Calculated properties

* TlMnMoF₆ in P3̄1c, no. 163: r2SCAN+U shifted to the HSE06 gap RI at 589 nm (polarization ⊥ c) 1.63, refractive index at 589 nm for light polarized along c 1.62
* CsCdFe₂Cl₈ in P1̄, no. 2: r2SCAN+U+rVV10 shifted to the HSE06 gap refractive index at 589 nm at 4° to the c axis 1.88, refractive index nearly perpendicular to (100) at a wavelength of 589 nm 1.88, refractive index at 589 nm normal to the ac plane 1.91
* TlSbH₂F₈ in C2/m, no. 12: r2SCAN+rVV10 shifted to the HSE06 gap index of refraction for b-polarized light (589 nm) 1.50, principal refractive index at 589 nm (4° from a) 1.51, 589 nm index of refraction with vibration direction nearly normal to (001) 1.55
* Na₂TlInCl₆ in R3, no. 146: r2SCAN+rVV10 shifted to the HSE06 gap RI at 589 nm (polarization ⊥ c) 1.82, refractive index at 589 nm for light polarized along c 1.81
* Cd₂BeO₃ in Cmc2₁, no. 36: r2SCAN shifted to the HSE06 gap RI at 589 nm (along a) 2.17, index of refraction for b-polarized light (589 nm) 2.16, refractive index at 589 nm for light polarized along c 2.14
* Tl₂Rh₂SnS₆ in P3̄1m, no. 162: r2SCAN shifted to the HSE06 gap RI at 589 nm (polarization ⊥ c) 3.81, refractive index at 589 nm for light polarized along c 3.85
* PrHIBr in P3̄m1, no. 164: r2SCAN+rVV10 shifted to the HSE06 gap RI at 589 nm (polarization ⊥ c) 2.30, refractive index at 589 nm for light polarized along c 2.23
* AsHSe₂ in P1̄, no. 2: r2SCAN+rVV10 shifted to the HSE06 gap principal refractive index at 589 nm (21° from a) 3.42, refractive index at 589 nm at 5° to the c axis 3.21, refractive index n at 21° from [010] (λ = 589 nm) 3.49
* Ni₂GeSe₄ in Pnma, no. 62: r2SCAN shifted to the HSE06 gap RI at 589 nm (along a) 4.37, index of refraction for b-polarized light (589 nm) 4.38, refractive index at 589 nm for light polarized along c 4.44
* scheelite SrWO₄: r2SCAN shifted to the HSE06 gap RI at 589 nm (polarization ⊥ c) 1.95, refractive index at 589 nm for light polarized along c 1.92; vs observed: refractive index = 1.8618 (at 589 nm, in the basal plane), refractive index = 1.8853 (scheelite, single crystal, at 589.3 nm, along c, minimum deviation prism)
* Ac2CuOsO8 in P-1: r2SCAN shifted to the HSE06 gap 589 nm index of refraction with vibration direction nearly normal to (001) 2.19, principal refractive index at 589 nm (23° from a) 2.98, refractive index n at 30° from [010] (λ = 589 nm) 3.21
* LiCu₂BP₂O₈(OH)₂ in P2₁2₁2₁, no. 19: r2SCAN shifted to the HSE06 gap RI at 589 nm (along a) 1.66, index of refraction for b-polarized light (589 nm) 1.68, refractive index at 589 nm for light polarized along c 1.65
* Mg₅ZnCl₁₂ in C2/m, no. 12: r2SCAN+rVV10 shifted to the HSE06 gap refractive index along c* at a wavelength of 589 nm 1.73, index of refraction for b-polarized light (589 nm) 1.76, RI at 589 nm (along a) 1.76
* C₁₀H₂₄CoN₂O₁₆S₂ in P1̄, no. 2: r2SCAN+U+rVV10 shifted to the HSE06 gap principal refractive index at 589 nm (30° from a) 1.54, refractive index n at 44° from [010] (λ = 589 nm) 1.72, refractive index n at 47° from [010] (λ = 589 nm) 1.86
* Ba₄TiAs₄ in P4₂/nmc, no. 137: r2SCAN+rVV10 shifted to the HSE06 gap RI at 589 nm (polarization ⊥ c) 3.64, refractive index at 589 nm for light polarized along c 4.12
* Li₂CaGeSe₄ in I4̄2m, no. 121: r2SCAN shifted to the HSE06 gap RI at 589 nm (polarization ⊥ c) 2.55, refractive index at 589 nm for light polarized along c 2.49
* C₁₄H₁₂F₂N₂O₃ in P1̄, no. 2: r2SCAN+rVV10 shifted to the HSE06 gap refractive index n at 51° from [010] (λ = 589 nm) 1.63, principal refractive index at 589 nm (51° from a) 1.77, refractive index at 589 nm at 41° to the c axis 1.93
* AgCuVO4 in I-4: r2SCAN shifted to the HSE06 gap RI at 589 nm (polarization ⊥ c) 2.57, refractive index at 589 nm for light polarized along c 2.45
* KTeOF₃ in P2₁, no. 4: r2SCAN shifted to the HSE06 gap index of refraction for b-polarized light (589 nm) 1.55, principal refractive index at 589 nm (26° from a) 1.56, refractive index at 589 nm at 36° to the c axis 1.61
* RbGaH₂AsO₄F₃ in C2/c, no. 15: r2SCAN shifted to the HSE06 gap refractive index at 589 nm at 44° to the c axis 1.51, index of refraction for b-polarized light (589 nm) 1.53, principal refractive index at 589 nm (14° from a) 1.56
* KAgZnCl₄ in P2₁/m, no. 11: r2SCAN+rVV10 shifted to the HSE06 gap index of refraction for b-polarized light (589 nm) 1.75, refractive index at 589 nm at 47° to the c axis 1.77, principal refractive index at 589 nm (31° from a) 1.79
* ordered CuIn₀.₅Ga₀.₅TeSe in C2, no. 5: r2SCAN+rVV10 shifted to the HSE06 gap index of refraction for b-polarized light (589 nm) 3.62, refractive index at 589 nm at 30° to the c axis 3.63, principal refractive index at 589 nm (15° from a) 3.68
* RbSr₂US₅ in Immm, no. 71: r2SCAN+rVV10 shifted to the HSE06 gap RI at 589 nm (along a) 2.45, index of refraction for b-polarized light (589 nm) 2.47, refractive index at 589 nm for light polarized along c 2.54
* FrSc₅S₈ in C2/m, no. 12: r2SCAN shifted to the HSE06 gap refractive index at 589 nm at 21° to the c axis 2.55, principal refractive index at 589 nm (36° from a) 2.64, index of refraction for b-polarized light (589 nm) 2.71